| Formula | Space group | Case | Theory | N(E) within ~0.4 eV of EF [states/eV per atom] |
|---|---|---|---|---|
| tetragonal Nb3Ru7Ir2 | P-4m2 | neutral Ru vacancy (site 1 of 4), 48 atoms per supercell | HSE06 | 0.783 |
| rhombohedral HfZrTi2N4 | R-3m | Ta substitutional on Hf, substituted fraction x = 1/4 | HSE06 | 0.317 |
| tetragonal Pd12AuBi3 | P4/mmm | Ni substitutional on Pd (site 2 of 5), substituted fraction x = 1/24 | r2SCAN | 0.488 |
| Hf3Ta2S3Se7 | P3m1 | Cl substituting for Se (site 4 of 7), 1 in 21 | rVV10 | 0.384 |